Calculated properties

| formula | case | method | remark | result |
|---|---|---|---|---|
| ligand-exchange pathway from AlH(CH3)2 + BH3 to AlH2(CH3) + BH2CH3 in the gas phase | - | CCSD(T)//ωB97X-D3(BJ) | not checked against measurements | ΔrH(298 K) -8.8 kJ/mol |
| gas-phase reaction Al(C2H5)2(CH3O) → Al(C2H5)(CH3O) + C2H5 | - | optB88-vdW//PBE0-D3(BJ) | not checked against measurements | ΔrH(298 K) 293.9 kJ/mol |
| the gas-phase reaction GeCl3(NEt2) → GeCl3(NHEt) + C2H4 | - | ωB97M-V//PBE0-D3(BJ) | not checked against measurements | ΔH_rxn at 298 K 75.7 kJ/mol; reaction Gibbs energy, ΔrG, at T = 298 K and p = 1 bar 25 kJ/mol; reaction Gibbs energy, ΔrG, at T = 500 K and p = 1 bar -10 kJ/mol; reaction Gibbs energy, ΔrG, at T = 700 K and p = 1 bar -45 kJ/mol |
| the gas-phase silylation SnCl2 + Si2H6 → Sn(SiH3)Cl + SiH3Cl | - | CCSD(T)//ωB97X-D3(BJ) | not checked against measurements | ΔrH(298 K) 45.2 kJ/mol |
| gas-phase addition reaction of MoO2Br2 with N2H4 giving MoO(NH2NH)(OH)Br2 | - | PW6B95-D3(BJ)//ωB97X-D3(BJ) | not checked against measurements | ΔrH(298 K) -48.0 kJ/mol |
| the gas-phase reaction B(OMe)3 + H2S → B(OMe)2(SH) + MeOH | - | PBE0-D3(BJ) | not checked against measurements | ΔH_rxn at 298 K 61.1 kJ/mol; ΔS(298 K, 1 bar) for the reaction 19 J/(mol K) |
| gas-phase reaction CoCp(CO) + Si(NH2)(OSiH3)3 → CoH(NHSi(OSiH3)3)Cp(CO) | second reactant: a molecular model of an amino group on oxide; surface modeled: silicon oxynitride | PBE0-D3(BJ)//ωB97X-D3(BJ) | not checked against measurements | ΔrH(298 K) 43.1 kJ/mol |
| gas-phase reaction SiCl(CH3)3 + Si(OCH3)(OSiH3)3 → Si(CH3)3(OSi(OSiH3)3) + CH3Cl | second reactant: a molecular model of a methoxy group; surface modeled: silica | ωB97M-V//ωB97X-D3(BJ) | not checked against measurements | ΔrH(298 K) -42.5 kJ/mol; Gibbs free energy of the products relative to the reactants at 100 °C and 1 bar -30.6 kJ/mol; Gibbs free energy of the products relative to the reactants at 200 °C and 1 bar -27.2 kJ/mol; Gibbs free energy of the products relative to the reactants at 300 °C and 1 bar -23.7 kJ/mol; Gibbs free energy of the products relative to the reactants at 400 °C and 1 bar -20.2 kJ/mol |
| gas-phase reaction PMe3 + H2O → PMe2(OH) + CH4 | - | ωB97M-V//PBE0-D3(BJ) | not checked against measurements | ΔH_rxn at 298 K -42.4 kJ/mol; reaction Gibbs energy, ΔrG, at T = 298 K and p = 1 bar -43 kJ/mol; reaction Gibbs energy, ΔrG, at T = 500 K and p = 1 bar -43 kJ/mol; reaction Gibbs energy, ΔrG, at T = 700 K and p = 1 bar -43 kJ/mol |
| gas-phase reaction CH3NHCH2CH2N(CH3)CH3 → CH3N(CH2)CH3 + CH3NHCH2 | - | CCSD(T)//PBE0-D3(BJ) | not checked against measurements | ΔrH(298 K) 303.6 kJ/mol |
| gas-phase reaction Cd(OiPr)2 → CdH(OiPr) + Me2CO | - | ωB97M(2)//PBE0-D3(BJ) | not checked against measurements | ΔH_rxn at 298 K 42.2 kJ/mol |
| the gas-phase reaction SiMeCl3 + H2O → SiCl3(OH) + CH4 | - | ωB97M(2)//PBE0-D3(BJ) | - | ΔH_rxn at 298 K -89.6 kJ/mol |